Calculated properties

cesium tantalum fluoride (CsTaF₆) [P6₃mc, #186]
functional: PBE
D_calc: 2.32 g/cm³
energy relative to competing phases: 34 meV per atom
cohesive energy Ec: 5.24 eV atom⁻¹

SbAs₃Se₆ [P1, #1]
functional: r2SCAN+rVV10
computed VBM–CBM gap: 1.37 eV

Tl₃AsS₃ [R3m, #160]
functional: r2SCAN+rVV10
D_calc: 7.05 g/cm³
cohesive energy Ec: 3.16 eV atom⁻¹
experimental value: density 7.1 g/cm³ (ellisite, synthetic)

KBr₂Cl [P2₁3, #198]
functional: r²SCAN
D_calc: 2.96 g/cm³
cohesive energy Ec: 2.32 eV atom⁻¹